Computed values

When RuSi2O6 (C2/c) is calculated with r2SCAN, the highest magnetic moment on any atom is 1.06 μB, the μ_0M_s is 0.00 T and the energy of the lowest non-ferromagnetic order relative to the ferromagnetic state is -15 meV per magnetic atom.
We ran r2SCAN+U on Al3 Li3 Mn1 O7 (R-3m) and found that its highest magnetic moment on any atom is 3.69 μB, its μ_0M_s is 0.00 T and its energy of the lowest non-ferromagnetic order relative to the ferromagnetic state is -438 meV per magnetic atom.
When Ba1 C1 Ni1 (P21/m) is calculated with r2SCAN (remark: the magnetic order is undecided), the highest magnetic moment on any atom is 0.05 μB, the μ_0M_s is 0.03 T and the magnitude of the spin polarization at the Fermi level is 6 %.
When Fe1 I5 Tl3 (Pmma) is calculated with r2SCAN+U+rVV10, the highest magnetic moment on any atom is 3.58 μB, the μ_0M_s is 0.00 T and the energy of the lowest non-ferromagnetic order relative to the ferromagnetic state is -14 meV per magnetic atom.
When Cu5 O4 Ru1 (C2/c) is calculated with r2SCAN, the highest magnetic moment on any atom is 0.76 μB, the μ_0M_s is 0.00 T, the magnitude of the spin polarization at the Fermi level is 0.00 % and the energy of the lowest non-ferromagnetic order relative to the ferromagnetic state is -32 meV per magnetic atom.
When ordered MoOBr0.5Cl2.5 (Pc) is calculated with r2SCAN+U+rVV10 (remark: the magnetic order is undecided), the highest magnetic moment on any atom is 0.43 μB, the μ_0M_s is 0.10 T and the energy of the lowest non-ferromagnetic order relative to the ferromagnetic state is 0.0 meV per magnetic atom.
When C1 Ge1 Sn1 (P-3) is calculated with r2SCAN, the highest magnetic moment on any atom is 0.16 μB, the μ_0M_s is 0.00 T, the magnitude of the spin polarization at the Fermi level is 0.00 % and the energy of the lowest non-ferromagnetic order relative to the ferromagnetic state is -7 meV per magnetic atom.
When Ni1 O1 (P63/mmc) is calculated with r2SCAN+U, the highest magnetic moment on any atom is 1.65 μB, the μ_0M_s is 0.00 T and the energy of the lowest non-ferromagnetic order relative to the ferromagnetic state is -98 meV per magnetic atom. Experimentally, Ni1 O1 (Fm-3m) has an ordered moment of 1.77 μB (for Ni).
We ran r2SCAN on Co2In2Si3 (P4/nmm) (remark: the magnetic order is undecided) and found that its highest magnetic moment on any atom is 0.94 μB, its μ_0M_s is 0.09 T, its magnitude of the spin polarization at the Fermi level is 8 % and its energy of the lowest non-ferromagnetic order relative to the ferromagnetic state is 0.0 meV per magnetic atom.
We ran r2SCAN on Ga5 Mn2 Nb1 (P4/mmm) and found that its highest magnetic moment on any atom is 3.36 μB, its μ_0M_s is 0.61 T, its magnitude of the spin polarization at the Fermi level is 65 % and its energy of the lowest non-ferromagnetic order relative to the ferromagnetic state is 6 meV per magnetic atom.
We ran r2SCAN+U on Ni1 O4 S1 (Pnma) and found that its highest magnetic moment on any atom is 1.72 μB, its μ_0M_s is 0.00 T and its energy of the lowest non-ferromagnetic order relative to the ferromagnetic state is -7 meV per magnetic atom. Experiment gives Ni1 O4 S1 (orthorhombic, Cmcm) an ordered moment of 2.1 μB (for Ni, 4.2 K).
We ran r2SCAN on La2Mo2O7 (Fd-3m) and found that its highest magnetic moment on any atom is 1.17 μB, its μ_0M_s is 0.31 T, its magnitude of the spin polarization at the Fermi level is 100 % and its energy of the lowest non-ferromagnetic order relative to the ferromagnetic state is 45 meV per magnetic atom.